Task: estimate the DFT-PBE result for trigonal CuAuGe2(10-10) (space group P-3m1, #164) (10.3 Å film).
Answer: average nearest-neighbor distance 2.533 Å, film thickness t from the outermost nuclear positions 8.688 Å and minimum atomic pair distance r_min 2.463 Å

Q: What does SCAN give for a sheet of HfSeTe (space group P3m1) (3 layers) (remark: doubtful)?
A: The E_vac − E_F is 4.93 eV.

Task: estimate the r²SCANh result for In3GaAlPAs4 (space group Cm) (remark: doubtful: it includes the strain energy of another functional's geometry).
Answer: enthalpy of mixing ΔH_mix from the Imm2 end members Ga4AlPAs4 and In4AlPAs4 5.93 meV per atom

Task: estimate the DFT-PBE result for the (100) surface of In5P2As2Sb (space group I-4m2) (4.3 Å film).
Answer: conduction band minimum below the vacuum level 3.62 eV

Task: estimate the PET-MAD-S 1.6 (machine-learned potential) result for monoclinic NbLaBa2O6(010) (space group C2/m, #12) (12.3 Å film).
Answer: surface energy γ 1.11 J/m2

Task: estimate the DFT (LDA) result for a 2D slab of trigonal SnSSe (space group P3m1, #156) (2 layers) (remark: doubtful).
Answer: valence band maximum below the vacuum level 6.48 eV

Q: What does DFT-PBEsol give for a neutral Mo-site vacancy (VMo) (6-fold site) in tetragonal Mo3B2 (space group P4/mbm, #127) (30-atom cell, Mo-rich) (remark: doubtful: it includes the strain energy of another functional's geometry)?
A: The E_form is 3.10 eV.

Q: What does HSE06@PBE give for a sheet of BiSbSe3?
A: The conduction band minimum below the vacuum level is 4.76 eV.

Task: estimate the DFT-PBEsol result for the (100) surface of Mn2RuPtP2 (space group Pmn21) (7.3 Å film).
Answer: magnetic moment 1.03 μB per atom

Task: estimate the PBE+D3(BJ) result for monoclinic WTeSe (space group Pm, #6).
Answer: electronic density of states near the Fermi level (within about 0.4 eV) 0.263 states/eV per atom

Task: estimate the DFT-r2SCAN result for Ag.
Answer: electronic density of states near the Fermi level (within about 0.2 eV) 0.258 states/eV per atom and Fermi-surface average of v_F 14.70 10⁵ m/s

Task: estimate the DFT-r2SCAN result for tetragonal ordered Hf0.2Ti0.8N(001) (space group I4/m, #87) (4.3 Å film) (remark: doubtful: it includes the strain energy of another functional's geometry).
Answer: surface energy γ 1.57 J/m2

Q: What does DFT-PBEsol give for a neutral C-site vacancy (VC) (next to 3 Ta and 3 Zr) in trigonal Ta2ZrC3 (space group P-3m1, #164) (24-atom cell)?
A: The electronic density of states near the Fermi level (within about 0.4 eV) is 0.310 states/eV per atom.

Task: estimate the r²SCAN+rVV10 result for trigonal TiSSe (space group P3m1, #156).
Answer: electronic density of states near the Fermi level (within about 0.4 eV) 0.210 states/eV per atom

Q: What does DFT-PBE give for monoclinic Al2Ga2AsSb3 (space group Cm, #8)?
A: The calculated band-gap energy is 0.39 eV.

Q: What does DFT (LDA) give for a 2D slab of monoclinic TiHf2S6 (space group C2/m, #12) (1 layer)?
A: The calculated band-gap energy is 0.53 eV.